Simulation summary

Q: What does DFT-PBEsol give for Fe5Ni6Ga [#12]?
A: The net moment is 1.29 μB per atom.